crystal, symmetry, system, functional, remark, result
iridium, Fm-3m, "random distribution of F on the Ir sublattice, c = 2.9/100 per lattice site, no phonons, direction-averaged", r²SCAN + Kubo-Greenwood on PBEsol geometries, many defects may have changed form on relaxing; not fully relaxed, ρ_res 14.5 uOhm cm; residual resistivity per unit defect concentration 5.0 μΩ cm per % of sites
Mo, Im-3m, "randomly placed Ta atoms on Mo sites, 6.0 per 100 lattice sites, atoms at rest, averaged over directions", r²SCAN + Kubo-Greenwood on PBEsol geometries, "spin-orbit coupling, which is left out, would probably raise it", ρ_res 2.6 uOhm cm; residual resistivity per unit defect concentration 0.43 μΩ cm per % of sites
cobalt disilicide, Fm-3m, "anti-site disordering, long-range order 0.50, with 1 for full order and 0 for random, initialized ferromagnetically, frozen ions, averaged over directions, 1/ρ = 1/ρ↑ + 1/ρ↓", PBEsol + Kubo-Greenwood, "not checked against measurements; spin mixing could raise it; the lattice partly rebuilt itself on relaxing; a cell changed shape, which a film might not allow; not fully relaxed", ρ_res 190 uOhm cm